DFT results

1. amorphous form of InGaZnO<sub>4</sub>, Ga atom (bonded to 5 O at 1.86 to 2.11 Å), defect-free, quenched sample 1: r2SCAN (remark: such values missed their lab check; a learned potential made the glass) ⁷¹Ga NMR quadrupolar coupling parameter C_Q -26.6 MHz, quadrupolar asymmetry 0.21